Task: estimate the LDA on r2SCAN+rVV10 geometries result for a short-circuited metal-ferroelectric-metal capacitor with (001)-oriented Pca21 Hf0.5Zr0.5O2 and RuAl(110) electrodes (8 cation planes thick, ordered alloy, CsCl-type RuAl strained to fit the film, abrupt single-domain model, polarization counted from cubic fluorite, with 1/2 O removed and 1/2 F added for each outermost cation at its top interface) (remark: not checked against measurements; such voltages were far off in lab checks, mostly with the wrong sign).
Answer: top-minus-bottom electron barrier asymmetry at D = 0, expressed as a voltage 0.17 V

Q: What does TASK on r2SCAN+rVV10 geometries give for (001)-oriented polar orthorhombic ZrO2 (space group Pca2_1) between short-circuited titanium-terminated TiN(111) electrodes (8 cation planes thick, rock-salt TiN strained to fit the film, abrupt single-domain model, polarization counted from cubic fluorite, with 1/2 F added for each outermost cation at its top interface) (remark: not checked against measurements; a band edge is near the Fermi level in r2SCAN+rVV10, so carriers may spill into the film; electrons in the film probably pin an interface's barrier; such voltages were far off in lab checks, mostly with the wrong sign)?
A: The top-minus-bottom electron barrier asymmetry at D = 0, expressed as a voltage is 0.40 V.

Task: estimate the RPBE on r2SCAN+rVV10 geometries result for the Mo(110)/wz-Al0.67Sc0.33N(0001)/Mo(110) heterostructure under short-circuit conditions (8 cation planes thick, ordered alloy with zigzag chains of the rarer cation, bcc Mo strained to fit the film, single domain, with Y in place of all the outermost cations at its top interface) (remark: not checked against measurements; an interface reacted; carriers spilled into the film in r2SCAN+rVV10, so barriers and fields reflect a pinned band edge, not the interface; such voltages were far off in lab checks, mostly with the wrong sign).
Answer: top-minus-bottom electron barrier asymmetry at D = 0, expressed as a voltage -0.55 V

Q: What does RPBE on r2SCAN+rVV10 geometries give for a shorted capacitor of polar (Pca21) Hf0.5Zr0.5O2 (001) on Ti-ended TiN(111) and under Ir(111) (8 cation planes thick, ordered alloy, rock-salt TiN and fcc Ir strained to fit the film, abrupt single-domain model, polarization counted from cubic fluorite) (remark: not checked against measurements; the top electrode is strained by up to 6.9%; such voltages were far off in lab checks, mostly with the wrong sign)?
A: The top-minus-bottom electron barrier asymmetry at D = 0, expressed as a voltage is 1.52 V.